DFT results

MoCo5Ga4 [P4/mmm] / DFT-r2SCAN / EFG tensor eigenvalue Vzz for Mo: 4.84 ×10²¹ V/m² / ηQ(Mo): 0.00 / modulus of the molybdenum nuclear quadrupole coupling e²Qq/h: 2.57 MHz / frequency of the uppermost Mo NQR line: 0.772 MHz
C-type thulium disilicate / r²SCAN shifted to the HSE06 gap / RI (long-wavelength limit): 1.70 / electronic part of the relative permittivity (εel): 2.90 / n(589 nm): 1.72 / optical anisotropy Δn in the long-wavelength limit: 0.048 / birefringence at 589 nm: 0.050 / Abbe value: 69
Ca3IrIn3Sn2 [P-62m] / DFT-r2SCAN / ħω_p (intraband, unscreened): 3.52 eV / minimum Drude plasma frequency over polarization directions: 3.45 eV / first (lowest) plasmon energy: 12.66 eV / solar energy absorption of an opaque layer: 47 % / visible transmittance T_vis at a film thickness of 10 nm: 23 % / spectral extent of optical hyperbolicity: 0.00 eV
Sc2InS [R3m] / DFT-r2SCAN / Bader partial charge averaged over Sc sites: 1.46 e / Bader partial charge averaged over In sites: -1.19 e / Bader partial charge averaged over S sites: -1.73 e
RbTlFe2I8 [C2/m] / r²SCAN+U+rVV10 / atomic volume: 43.1 A^3/atom
ScInF4 [C2/c] / DFT-r2SCAN / compression modulus: 26 GPa
Ba4GeI4 [C2/m] / r²SCAN+rVV10 / electron effective mass along b: 0.32 m_0 / electron effective mass at 4° from [10−1]: 0.42 m_0 / electron effective mass me* at 21° from the (001) normal: 1.3 m_0
Na3Ac2NpTe6 [C2/m] / r²SCAN+rVV10 / ΔEf: -1.54 eV/atom
Pb2TmSbO6 [R-3] / DFT-r2SCAN / mean Bader atomic volume of lead: 20.4 Å3 / mean Bader atomic volume of thulium: 11.8 Å3 / mean Bader atomic volume of antimony: 8.7 Å3 / mean Bader atomic volume of oxygen: 13.2 Å3
Ti5SnSb2 [I4/mcm] / DFT-r2SCAN / 3d orbital population per Ti atom (occupied states): 3.0 / mean energy of the filled titanium 3d states measured from the Fermi level: -1.48 eV / 5s orbital population per Sn atom (occupied states): 1.3 / mean energy of the filled tin 5s states measured from the Fermi level: -8.48 eV / 5p orbital population per Sn atom (occupied states): 3.2 / mean energy of the filled tin 5p states measured from the Fermi level: -3.58 eV
Ba2N2S [C2/c] / r²SCAN+rVV10 shifted to the HSE06 gap / calculated blueshift of the absorption onset from the bandgap: 0.23 eV / E_onset (direct absorption, α = 10/μm): 1.73 eV / η_max of an ideal 0.5 μm thick solar cell (direct transitions only): 25.9 %
AgCuAl2S4 [I-42m] / DFT-r2SCAN / linear pressure coefficient of Eg: 58.2 meV/GPa / calculated bandgap volume deformation potential αV: -4.70 eV / calculated direct-gap volume deformation potential aV: -4.70 eV / bulk modulus: 80.7 GPa
Rb2InSbI6 [R3] / r²SCAN+rVV10 / occupied Sb 5s band center relative to the valence band maximum: -9.69 eV / 5p orbital population per Sb atom (occupied states): 2.5 / 5p orbital population per I atom (occupied states): 5.4 / occupied I 5p band center relative to the valence band maximum: -3.21 eV
LaMgNiIn3 [Pmma] / DFT-r2SCAN / DOS(EF): 0.27 per eV per atom
MgTeO4 [Pbcn] / DFT-HSE06 / calculated band-gap energy: 3.89 eV
ZrTi5Zn6 [Immm] / DFT-r2SCAN (remark: metallic, and in good metals electrons carry most of the heat) / ratio of bulk to shear moduli (K/G): 2.15 / compressional wave velocity: 5.34 km/s / shear wave velocity: 2.86 km/s / Debye-averaged speed of sound: 3.19 km/s / Debye characteristic temperature: 379 K / minimum lattice thermal conductivity κ_min: 0.98 W/(m K)
Nb5Ir4Ga [P4/mmm] / DFT-r2SCAN / Im ε_inter at ħω = 0.5 eV: 69 / Im ε_inter at ħω = 0.75 eV: 39 / Im ε_inter at ħω = 1 eV: 19 / Im ε_inter at ħω = 1.25 eV: 16 / Im ε_inter at ħω = 1.5 eV: 16 / Im ε_inter at ħω = 2 eV: 29
K2NaAlSb2 [Ibam] / r²SCAN+rVV10 / modulus of rigidity (G): 13.0 GPa / Young modulus: 32.7 GPa / Poisson coefficient: 0.26 / density ρ: 3.23 g/cc / bulk modulus: 22.3 GPa / universal anisotropy factor AU: 0.45
Sr2PdAs2 [C2/m] / r²SCAN+rVV10 (remark: metallic, and in good metals electrons carry most of the heat) / ratio of bulk to shear moduli (K/G): 1.93 / compressional wave velocity: 4.19 km/s / shear wave velocity: 2.32 km/s / Debye-averaged speed of sound: 2.59 km/s / Debye characteristic temperature: 262 K / minimum lattice thermal conductivity κ_min: 0.57 W/(m K)
Li6Zr6HCl18 [P1] / DFT-r2SCAN / electron m* at 6° relative to the a axis: 17 m_0 / effective electron mass at 19° to the c direction: 21 m_0
Ca2Pt4ZnSn3 [P-4m2] / DFT-r2SCAN / calculated band gap with SOC: 0.00 eV
Ba2Zn4SnSi3 [P-4m2] / DFT-r2SCAN / EFG tensor eigenvalue Vzz for Ba: 4.62 ×10²¹ V/m² / ηQ(Ba): 0.06 / modulus of the barium nuclear quadrupole coupling e²Qq/h: 26.3 MHz / frequency of the uppermost Ba NQR line: 13.2 MHz / EFG tensor eigenvalue Vzz for Sn: -22.8 ×10²¹ V/m² / ηQ(Sn): 0.00
SrRuSbO6 [P312] / DFT-r2SCAN / hull distance: 22 meV per atom / crystal binding energy relative to isolated atoms: 4.93 eV/atom / density ρ: 5.27 g/cc / formation energy per atom including spin-orbit coupling: -1.847 eV/atom
Rb4Ac3InO8 [R-3m] / DFT-r2SCAN / conduction-band effective mass parallel to the ab plane: 0.32 m_0 / electron effective mass along c: 0.42 m_0